Crystal; Functional; Formation energy relative to the atom in crystalline Si [eV]; Energy change in the hop [eV]
interfacial Ga hop in Si(001)/SiO2 (model B, O-Si⁴⁺-O route around site 4, ∠Si-O-Si 125°/131°); PET-MAD (a learned potential); 2.31; 1.07
Ge hopping along Si³⁺-Si³⁺-O at a Si(110)/SiO2 interface, model H (entry 10: Si-Si 2.32 Å, Si-O-Si 122°) at +4.0% strain; r2SCAN (CP2K, on a learned potential's structure); 2.91; 0.294